First-principles data

As16S17 in #1 was studied in HSE06, with r2SCAN's spin-orbit correction, where its calculated energy gap of the photodiode's absorbing layer equals 2.53 eV.
Within HSE06, with r2SCAN's spin-orbit correction, Zn2GeS4 in I-42m is found to have a calculated energy gap of the photodiode's absorbing layer of 3.59 eV.
Within HSE06, with r2SCAN's spin-orbit correction, GeSiSe3 in C2/m is found to have a calculated energy gap of the photodiode's absorbing layer of 1.54 eV.
Hf3SnO8 in P2 was studied in HSE06, with r2SCAN's spin-orbit correction, where its calculated energy gap of the photodiode's absorbing layer equals 5.52 eV.
Sr2YAg5Se6 in #12 was studied in HSE06, with r2SCAN's spin-orbit correction, where its calculated energy gap of the photodiode's absorbing layer equals 1.94 eV.
Mg3SeS2 in #164 (wavelength: 213, thickness: 1200, diameter: 40, bias: 3, gap: HSE06, bands: semilocal) was studied in HSE06, with r2SCAN's spin-orbit correction, where its calculated energy gap of the photodiode's absorbing layer equals 2.81 eV.
Within HSE06, with r2SCAN's spin-orbit correction, SrGe(BO3)2 in #148 is found to have a calculated energy gap of the photodiode's absorbing layer of 6.50 eV.
Within HSE06, with r2SCAN's spin-orbit correction, Cu2ZnSiTe4 in I-4 (wavelength: 630, thickness: 500, diameter: 5, bias: 0, gap: HSE06, bands: semilocal) is found to have a calculated energy gap of the photodiode's absorbing layer of 1.11 eV.
NaBO2 in R-3c (wavelength: 248, thickness: 2000, diameter: 50, bias: 3, gap: HSE06, bands: semilocal, hole mobility: 0.5) was studied in HSE06, without spin-orbit coupling (remark: with an input set by hand), where its calculated energy gap of the photodiode's absorbing layer equals 6.04 eV.
Within HSE06, without spin-orbit coupling, Na2MgSiO4 in Pc is found to have a calculated energy gap of the photodiode's absorbing layer of 5.64 eV.
Within HSE06, with r2SCAN's spin-orbit correction, BaAgBiSe3 in #14 (wavelength: 355, thickness: 2000, diameter: 50, bias: 3, gap: HSE06, bands: semilocal) is found to have a calculated energy gap of the photodiode's absorbing layer of 1.54 eV.
Within HSE06, with r2SCAN's spin-orbit correction, HgZn2Te3 in #9 is found to have a calculated energy gap of the photodiode's absorbing layer of 1.18 eV.
NaLiTe in Pnma was studied in HSE06, with r2SCAN's spin-orbit correction, where its calculated energy gap of the photodiode's absorbing layer equals 3.24 eV.
CsPaO3 in #221 was studied in HSE06, with r2SCAN's spin-orbit correction, where its calculated energy gap of the photodiode's absorbing layer equals 4.11 eV.
PbBi2Se4 in #166 (wavelength: 1000, thickness: 2500, diameter: 13, bias: 5, gap: HSE06, bands: semilocal) was studied in HSE06, with r2SCAN's spin-orbit correction, where its calculated energy gap of the photodiode's absorbing layer equals 0.27 eV.
Within HSE06, with r2SCAN's spin-orbit correction, CdGa4Sb4Se in #160 (wavelength: 940, thickness: 600, diameter: 5, bias: 1.2, gap: HSE06, bands: hse06, hole mobility: 45) (remark: with an input set by hand) is found to have a calculated energy gap of the photodiode's absorbing layer of 0.59 eV.
Within HSE06, with r2SCAN's spin-orbit correction, AgAlBr4 in #112 is found to have a calculated energy gap of the photodiode's absorbing layer of 4.36 eV.
Sb2S3 in Pnma was studied in HSE06, with r2SCAN's spin-orbit correction, where its calculated energy gap of the photodiode's absorbing layer equals 1.60 eV.
Within HSE06, with r2SCAN's spin-orbit correction, Ba2Si3O8 in #14 is found to have a calculated energy gap of the photodiode's absorbing layer of 6.30 eV.
Within HSE06, with r2SCAN's spin-orbit correction, ScGaO3 in C2/m (wavelength: 193, thickness: 2000, diameter: 50, bias: 3, gap: HSE06, bands: semilocal) is found to have a calculated energy gap of the photodiode's absorbing layer of 5.33 eV.
Within HSE06, with r2SCAN's spin-orbit correction, ZnGa2TeS3 in P2/m is found to have a calculated energy gap of the photodiode's absorbing layer of 1.20 eV.
ScGaN2 in Pmc21 (wavelength: 266, thickness: 1000, diameter: 30, bias: 2, gap: HSE06, bands: semilocal) was studied in HSE06, with r2SCAN's spin-orbit correction, where its calculated energy gap of the photodiode's absorbing layer equals 3.65 eV.
Within HSE06, with r2SCAN's spin-orbit correction, kesterite Ag2ZnSnTe4 (wavelength: 840, thickness: 500, diameter: 5, bias: 0, gap: HSE06, bands: semilocal) is found to have a calculated energy gap of the photodiode's absorbing layer of 0.70 eV.
Within HSE06, with r2SCAN's spin-orbit correction, Ag2ZnSiO4 in #7 (wavelength: 450, thickness: 600, diameter: 10, bias: 0.5, gap: HSE06, bands: semilocal) is found to have a calculated energy gap of the photodiode's absorbing layer of 2.17 eV.